| formula | space group | system | theory | remark | result |
|---|---|---|---|---|---|
| gaseous Fe(acac)3 | - | name: tris(acetylacetonato)iron | binary-encounter-Bethe (BEB) theory on G0W0 levels//ωB97X-D3(BJ) | not checked against measurements | maximum total electron-impact ionization cross section 52.1 Å²; position of the maximum in the electron ionisation cross-section 81 eV |
| cubic Mo3Si (trimolybdenum silicide) | Pm-3n | Ga_{Mo} defect | PBEsol on r2SCAN geometries | not checked against measurements | dissolution energy of Ga with elemental bulk Ga and Mo as reference states 1.73 eV |
| wurtzite Al0.67Sc0.33N with Y on 16.7% of the cation sites | - | (0001) film at +2% biaxial strain, one quasi-random Al24Sc16Y8N48 cell, uniform polarization reversal through the layered hexagonal structure | r2SCAN | - | switched charge density along c divided by two (Ps) 75.6 μC/cm² |
| alpha-gallium mononitride | - | Cd_{Ga}–Mn_{Ga} pair, charge -1, spin 2, about Cs symmetry, nucleus: Ga with 4 N at 1.90 to 1.96 Å, 3.2 Å from the atom with the most spin, mean of 2 alike | HSE06 | - | ⁶⁹Ga quadrupole coupling constant -9.70 MHz; quadrupolar asymmetry parameter ηQ 0.47; Voronoi atomic spin population ρ 0.013 electrons; s contribution to the site's PAW-sphere spin magnetisation 0.005 electrons; p-orbital spin population in the atom's PAW sphere 0.010 electrons; d-projected spin magnetization within the atom's PAW sphere 0.001 electrons |
| alpha-germanium | - | Pt_{Ge} defect, at the measured lattice, charge -1, spin 1/2, about Cs symmetry, nucleus: Ge with 4 Ge at 2.45 to 2.49 Å, 3.85 Å from the atom with the most spin, mean of 2 alike | DD-PBE0 on HSE06 geometries | sensitive to the k-mesh; rough, as it's sensitive to the k-mesh; the isotropic part lacks core polarization | isotropic ⁷³Ge hyperfine constant -11.2 MHz; b(⁷³Ge) (hyperfine tensor with A∥ = a + 2b) -0.98 MHz |
| amorphous gallium-zinc oxide (2:1 Ga:Zn) | - | O atom (bonded to 3 Ga; to 2 Ga and 1 Zn without the defect; 3.85 Å from the defect) at an O vacancy holding one H (charge -1; as H on metal; the missing O was bonded to 2 Ga and 1 Zn; nearest metals Ga at 1.4 Å, Zn at 1.8 Å, Ga at 2.2 Å, Ga at 3.1 Å and Ga at 3.2 Å) | LAK on r2SCAN geometries | such values missed their lab check; a learned potential made the glass; metals trap two of the electrons; the sign means little, as η is near 1 | C_Q (e²qQ/h) of ¹⁷O -3.75 MHz |
| SiO2(101) (α-cristobalite, 4.9 single silanols/nm²) | - | band of the Mo-O stretch of O bonded to Mo (one mode per cell) at the reacting site before the step O-MoOCl3* + NH3 → O-MoOCl2(NH2)* + HCl (earlier: MoOCl4 binds at O-H and loses Cl as HCl), slab model with a cell area of 1.6 nm² | r2SCAN+rVV10 | - | average length of the stretching bonds 1.652 angstrom; Cartesian force constant of the bonded pair projected onto the bond axis 55.6 eV/Å² |
| single As vacancy near where Al2O3 meets the Ga-terminated (001) face of GaAs | - | interface 1 (cation-terminated upper (001) face of GaAs under Al2O3), 1.7 Å into GaAs | HISS | one site in one model; one charge is only metastable; the defect moves or rebonds away from this site; includes a wider rearrangement of the stack; a lower state of another sort isn't counted; the same calculation in HSE06 missed its lab check | thermodynamic charge transition level ε(+2/+1) referenced to the GaAs valence band maximum -0.05 eV |
| bare GaAs(110) | - | C atom (bonded to H, 2 C and Hf; one of 5 alike) of intact adsorbed HfCp(NMe2)3, coverage 0.74 per nm² | PBEsol ΔSCF on r2SCAN+rVV10 geometries | not checked against measurements | C 1s core-level shift with respect to C bound to H, 2 C and Hf in gas-phase CpHf(NMe2)3 -0.05 eV |
| bare Ru(0001) | - | band of the skeletal bend at W bonded to five F and three Ru (mixed with the Ru-F stretch of F bonded to Ru and W; the lower in wavenumber of 2 such; one mode per cell) at the reacting site after the step WF6 → WF5* + F*, 1.0 nm² cell | r2SCAN+rVV10 | not checked against measurements; the product may have lower forms | out-of-plane IR intensity per cell 2.6 km/mol |
| Tm-doped antipolar orthorhombic Pbca ZrO2 with 6.25% Tm on the cation sites and 1.56% charge-compensating O vacancies on the O sites | - | zero stress, one Zr30Tm2O63 special quasirandom structure (SQS) | r2SCAN+rVV10 | not checked against measurements | energy referenced to the polar Pca21 structure -9.4 meV per formula unit |
| TS2 for aqueous cleavage of the Ge-Ge bond of Ge(GeH3)(OH)2-GeH3 (germanium cluster model) by HF2⁻ | - | 2 further explicit waters, etchant at 1 mol/L, direct path with no adduct; at this point: 3 H transfers | ωB97M-V/SMD//B3LYP-D4 | - | net atomic charge of the germanium centre from intrinsic atomic orbitals 1.34 e; net atomic charge of the leaving Ge from IAO population analysis -0.09 e |
| protonolysis reaction SiH2ClN(CH3)2(g) + HCl(g) → SiHCl2N(CH3)2(g) + H2(g) | - | - | transition-state theory with Eckart tunneling on ωB97M-V//ωB97X-D3(BJ) | this method missed its lab check on rates | log₁₀ reaction probability per collision (100 °C, high-pressure limit) -22.1; log₁₀ reaction probability per collision (200 °C, high-pressure limit) -18.2; log₁₀ reaction probability per collision (300 °C, high-pressure limit) -15.7; log₁₀ reaction probability per collision (400 °C, high-pressure limit) -13.9 |
| amorphous Ga-Zn oxide (Ga:Zn = 1:2) | - | O atom (bonded to 1 Ga and 2 Zn; to 1 Ga and 3 Zn without the defect; 1.58 Å from the defect) at an O vacancy holding two H (charge +2; as one H on metal and a hydroxyl; the missing O was bonded to 1 Ga and 3 Zn; nearest metals Zn at 1.7 Å, Zn at 2.0 Å, Zn at 2.9 Å, Ga at 3.0 Å and Zn at 3.1 Å) | HSE06 on r2SCAN geometries | such values missed their lab check; a learned potential made the glass; includes a lasting rearrangement of the glass | C_Q (e²qQ/h) of ¹⁷O -3.16 MHz |
| amorphous indium-zinc oxide (1:1 In:Zn) | - | Zn atom (bonded to 4 O at 1.91 to 2.16 Å), pristine structure from quench run 7 | r2SCAN with semicore states | such values missed their lab check; a learned potential made the glass | C_Q (e²qQ/h) of ⁶⁷Zn 25.7 MHz |
| gas-phase TeH(hmds) → TeH + hmds | - | hmds: bis(trimethylsilyl)amido | ωB97M-V//ωB97X-D3(BJ) | not checked against measurements | BDE at 0 K 2.28 eV |
| cubic yttrium sesquioxide | Ia-3 | Sb_{Y} defect, Y sublattice position coordinated by 6 O atoms, mean separation 2.28 Å, total spin magnetization 0 μB (charge state 0), 1 μB (charge state -1), metastable state of the -1 defect | DD-r2SCAN | one charge is never the lowest (negative U); the carrier changes its orbital on the way; from an extrapolated curve; such barriers missed their lab check, and real ones can be far lower | classical electron capture barrier at charge 0 from the configuration coordinate diagram 0.11 eV; Marcus-theory energy barrier to electron capture, initial charge 0 0.09 eV |
| cubic NiSi2 (nickel disilicide) | Fm-3m | vacancy-mediated migration of cobalt, starting from an Co_Si–V_Si pair, whose minimum-energy arrangement puts Co on the Ni sublattice | optB86b-vdW on r2SCAN geometries | not checked against measurements; the host rearranges differently round the pair and the lone vacancy | Eb(solute–vacancy), with Eb > 0 for attraction 0.55 eV |
| a free-standing (111) film of 6 cation layers cut from monoclinic (P21/c) Hf0.5Zr0.5O2 | - | Hf and Zr in alternate planes, bare, doped with 1 Si for Hf per 49 Å² cell, dopants in the outermost cation layer | one-shot HSE06 on r2SCAN+rVV10 orbitals and geometries | not checked against measurements; includes a lasting rearrangement of the host | dissolution energy of SiO2 (α-cristobalite) with formation of monoclinic HfO2 0.433 eV per Si |
| monoclinic HfO2 | P21/c | F on O's site next to Sr on Hf's site, charge 0, spin 1/2, on the O site with 3 Hf at a mean 2.08 Å, about C1 symmetry, nucleus: Sr with 1 F at 2.30 Å and 6 O at 2.31 to 2.47 Å, part of the defect, 2.37 Å from the atom with the most spin | DD-PBE0 on HSE06 geometries | this charge is never the stable one; the isotropic part lacks core polarization | strontium-87 Fermi-contact hyperfine coupling -17.6 MHz; ⁸⁷Sr anisotropic hyperfine coupling b (A∥ = a + 2b) -5.64 MHz |
| monoclinic gallium sesquioxide | - | Ca_{Ga}–F_{O} pair, charge +1, spin 1/2, on the O site with 3 Ga at a mean 1.91 Å and the Ga site with 6 O at a mean 2.00 Å, about C1 symmetry, nucleus: Ca with 5 O at 2.13 to 2.31 Å and 1 F at 2.24 Å, part of the defect, 2.31 Å from the atom with the most spin | r2SCAN on HSE06 geometries | - | calcium-43 NQCC 4.19 MHz; Voronoi atomic spin population ρ -0.003 electrons |
| bare Ir(111) | - | ordered monolayer of the thiol C6H5F9S (R-SH → RS* + ½ H2, R = 1H,1H,2H,2H-perfluorohexyl), 3.14 molecules per nm², 2 per cell | rev-vdW-DF2 | this kind of calculation missed its lab check; such changes were mostly too negative | ΔWF upon coating -0.54 eV |
| h-boron nitride | - | Mg_{B}–Mg_{B} pair, at the measured lattice, charge -1, spin 1/2, about C1 symmetry, nucleus: B with 3 N at 1.38 to 1.46 Å, 1.38 Å from the atom with the most spin | HSE06 | this charge is never the stable one; in a test radical the isotropic part was over 25% off the all-electron value | smallest-magnitude principal value of the ¹¹B hyperfine tensor -17.9 MHz; intermediate-magnitude principal value of the ¹¹B hyperfine tensor -30.1 MHz; largest-magnitude principal value of the ¹¹B hyperfine tensor -35.6 MHz; part of the ¹¹B hyperfine constant a_iso due to core-electron spin polarization 3.29 MHz |
| bulk crystalline ScF3 | Pm-3m | etch reaction ScF3(s) + 2 iPrOH(g) → ScF(OiPr)2(g) + 2 HF(g) | rev-vdW-DF2//r2SCAN+rVV10 | only r2SCAN+rVV10 has a lab check's verdict | overall reaction energy per removed atom 4.23 eV |
| an O vacancy with 2 N in place of 2 O beside it near the interface of amorphous HfO2 on amorphous In2O3 | - | 0.6 Å into the amorphous In2O3 from interface 1 | HSE06 | one site in one model | net spin moment of the cell at charge +5 1 μB; largest atomic Hirshfeld spin population, on N, charge state +5 0.61 μB |
| Mo(110) without adsorbates | - | one impact of a neutral 75 eV Ar atom, perpendicular incidence, nominal impact point 0.1 Å from the midpoint of the top layer's widest interatomic gap, incidence axis 1.56 and 1.72 Å from Mo atoms in that layer, Ts = 0 K, depth zero at the host's topmost atom and increasing into the bulk | r2SCAN molecular dynamics | one trajectory, not a mean | ΔPE at 0.7 fs -0.03 eV; ΔPE at 4.1 fs 0.04 eV; ΔPE at 7.5 fs 0.40 eV; ΔPE at 10.9 fs 1.59 eV; ΔPE at 14.4 fs 5.51 eV; ΔPE at 18.1 fs 16.07 eV |
| amorphous indium-gallium oxide (1:5 In:Ga) | - | O atom (bonded to 3 Ga at 1.84 to 1.87 Å), pristine structure from quench run 6 | r2SCAN with semicore states | such values missed their lab check; a learned potential made the glass | C_Q (e²qQ/h) of ¹⁷O 4.88 MHz |
| WN | Pm-3m | Ar trapped at a vacancy of W, Ar next to 3 W and 7 N, host N displaced off the lattice sites, including the vacancy's formation, Ar taken from Ar gas, removed W referred to the pure element | RPBE on rescaled r2SCAN geometries | not checked against measurements | heat of solution without zero-point correction 7.79 eV; energy of dissolution (r2SCAN ZPVE included) 7.84 eV |
| gaseous Si(NMe2)3(OiPr) | - | name: tris(dimethylamino)(isopropoxy)silane | G0W0@ωB97X-D3(BJ)//ωB97X-D3(BJ) | - | BE of occupied level 1 (levels counted from the highest, degeneracies grouped) 8.1 eV; BE of occupied level 2 (levels counted from the highest, degeneracies grouped) 8.6 eV; BE of occupied level 3 (levels counted from the highest, degeneracies grouped) 10.3 eV; BE of occupied level 4 (levels counted from the highest, degeneracies grouped) 11.0 eV; BE of occupied level 5 (levels counted from the highest, degeneracies grouped) 12.1 eV; BE of occupied level 6 (levels counted from the highest, degeneracies grouped) 12.8 eV |
| amorphous In-Ga-Zn-O (In:Ga:Zn = 10:1:1) | - | O atom (bonded to 2 In and 1 Ga; 3.08 Å from the defect) at an O vacancy with one H 2.7 Å away (charge -1; as H on metal; the missing O was bonded to 3 In; the metals nearest to the vacant site are Ga at 1.6 Å, In at 2.1 Å, In at 2.1 Å, In at 2.2 Å and In at 3.9 Å) | r2SCAN | not checked against measurements; a learned potential made the glass; it may ionize in a larger cell; metals trap two of the electrons, and in HSE06 such forms are almost never as stable as charge +1; without the cell's charged background, about 0.2 eV higher per unit of positive charge; with the core hole its sign may differ | initial-state chemical shift of the O 1s binding energy from its mean in the defect-free film 0.42 eV; initial-state oxygen 1s core-electron binding energy minus that of the same atom without the defect 0.17 eV |
| clean Pd(111) single-crystal surface | - | ordered monolayer of the amine C12H27N (R-NH2 → RNH2*, R = dodecyl), molecules packed at 4.36 per nm², 2 to a cell | BEEF-vdW on rev-vdW-DF2 geometries | not checked against measurements; r2SCAN+rVV10's magnetism here may be an artefact | average reaction energy per adsorbate (uncoated surface and gas as reference, negative = favourable) -1.18 eV; work function of the bare surface 5.47 eV |
| N diffusion along the Σ11 [1-10] symmetric tilt boundary with a (113) boundary plane in fcc Cu | - | - | PBEsol | the same calculation in r2SCAN missed its lab check | segregation energy relative to the most stable site in bulk Cu (negative = favourable) -0.62 eV |